Calculated properties

DD-r2SCANH gives InGa2P2Sb (Cm) a computed E_gap of 1.18 eV.
HSE06 gives cubic PtAg3 (#221) (uniaxial strain ∥ [111]: +1%) a computed E_gap of 0.00 eV.
HISS gives tetragonal LaOF (#129) (keeping the PrOF lattice) a computed E_gap of 4.49 eV.
HISS predicts that tetragonal IrRuO4 (#113) (superlattice period 2 + 2) has a computed E_gap of 0.00 eV.
PBEsol gives hexagonal TaPdCu (#187) a computed E_gap of 0.00 eV.
HSEsol predicts that Sc3AlN4 (I4/mmm) has a computed E_gap of 1.31 eV.
HSE06 predicts that tetragonal AgCu2Br4 (#82) (keeping the AgCu2I4 lattice) has a computed E_gap of 0.00 eV.
HSEsol gives tetragonal Hf2MoAu (#123) a computed E_gap of 0.00 eV.
SOGGA predicts that rhombohedral VO (#166) has a computed E_gap of 0.00 eV.
LDA gives tetragonal FePt2Pd (#123) (remark: not the ground state) a computed E_gap of 0.00 eV.
rVV10 gives hexagonal SnSTe (#186) (uniaxial strain ∥ [1-100]: -1%) a computed E_gap of 0.00 eV.
HISS predicts that orthorhombic Ti2Rh4SiGe (#65) (ε_biax = -0.75% in the (001) plane) has a computed E_gap of 0.00 eV.
HSEsol predicts that Mo2Ti3Mn (R-3m) (on the lattice of Ta2Ti3Mn) has a computed E_gap of 0.00 eV.
PBEsol gives monoclinic Na2ZnGeS3Te (#8) (keeping the Ag2ZnGeS3Te lattice) a computed E_gap of 0.92 eV.
HSE06 gives Zr2N2Te (P63/mmc) (+1% biaxial strain in the (0001) plane) a computed E_gap of 0.00 eV.
HSE12s gives hexagonal LuIr (#194) (uniaxial strain ∥ [0001]: -2.4%) a computed E_gap of 0.00 eV.